We ran HSE06 ΔSCF on a Si atom (bonded to 2 O at 1.76 to 1.79 Å, 1 C at 1.81 Å and 1 Si at 2.31 Å; 2.6 Å from the defect's centre; 0.8 Å into the amorphous SiO2 from the interface) at Si on C's site (charge +2; 0.3 Å into the 4H-SiC from the interface) in a stack of SiO2/4H-SiC(11-20) stack (remark: atoms' shifts narrowly missed their lab check; one small model of the interface; includes a wider rearrangement of the stack; atoms move off their sites; the frozen core made Si's shifts 12% too large in test molecules; not converged with the cell's size) and found that its Si 2p BE shift vs. the same atom without the defect is 1.68 eV.